Li2AgAl3Te6 (P31m) | r²SCAN | energy of formation: -0.57 eV/atom
NbBrCl (P3m1), on the lattice of VBrCl | HSE06+D3(BJ) (remark: doubtful: a missing or small moment may come from starting with too little spin, or none) | lowest optical phonon at the zone centre (negative if imaginary): 174.9 cm⁻¹
HgPbSe2 (#115) | HSE06 | computed band gap: 0.76 eV
RbK2TaSe4 (#121) | N12 (remark: doubtful: the cell is unstable against strain in DFT) | elastic constant C11: 30.47 GPa | elastic constant C12: 6.85 GPa | elastic constant C13: 7.71 GPa | elastic constant C33: 17.80 GPa | elastic constant C44: 1.45 GPa
BiCrO3 (#161) | PBEsol | lowest optical phonon at the zone centre (negative if imaginary): 83.34 cm⁻¹
Sn3InO (Pm-3m) | GAM | lowest optical phonon at the zone centre (negative if imaginary): -187.4 cm⁻¹
MnRh2Ga (Fm-3m) | HSEsol | volume: 13.4 Å³/atom
Nb4C2SeSTe2 (#8), under biaxial strain of +1% in the (100) plane | r2SCAN+D3(BJ) | lattice constant a: 19.33 Å | lattice constant b: 3.383 Å | lattice constant c: 5.851 Å | density: 6.938 g/cm³ | mean distance to the nearest neighbour: 2.424 Å | shortest distance from Se to its first shell of neighbours: 2.615 Å